DFT results

tetragonal BaLaMgRuO$_6$ (I$\bar{4}$, no. 82)
functional: r²SCAN
net magnetic moment μ: 0.00 μB/atom

Pa2UTa3C6 (P63/mcm)
functional: r²SCAN
volume: 13.2 Å^3/atom

triclinic BaSr$_8$Mo$_3$O$_{18}$ (P1, no. 1)
functional: r²SCAN
formation enthalpy: -2.87 eV per atom

monoclinic Sr$_{11}$YTi$_8$O$_{28}$ (Cm, no. 8)
functional: r²SCAN+rVV10
volume: 12.8 Å^3/atom